Simulation summary

## diamond-cubic germanium, defect pair of a Ge vacancy and interstitial H, at the measured lattice, charge 0, spin 1/2, about Cs symmetry, nucleus: Ge with 3 Ge at 2.46 to 2.55 Å and 1 H at 2.72 Å, 3.57 Å from the atom with the most spin, mean of 2 alike
HSE06 results
remark: probably depends on the cell's size; sensitive to the k-mesh; the isotropic part lacks core polarization
principal HFCC A(⁷³Ge), smallest in magnitude: -30.5 MHz
⁷³Ge principal hyperfine coupling constant of intermediate magnitude: -31.4 MHz
largest-magnitude principal value of the ⁷³Ge hyperfine tensor: -36.9 MHz